Computed values

crystal, space group, functional, result
CdSn2O2BrCl, Cm, r2SCAN+rVV10, electron effective mass m* (in-plane) 0.41 m_0; electron density-of-states effective mass 0.81 m_0; conduction band effective density of states Nc at 300 K 1.8e+19 per cm³; ΔE to next CB 0.36 eV; hole mass 1.4 m_0; hole mass mh along the layers 1.4 m_0
TlInCr2O8, C2/m, r2SCAN, electron density-of-states effective mass 4.8 m_0; conduction band effective density of states Nc at 300 K 2.6e+20 per cm³; ΔE to next CB 0.27 eV; hole mass 2.6 m_0; valence-band density-of-states effective mass 9.1 m_0; effective density of states in the valence band at 300 K 6.9e+20 per cm³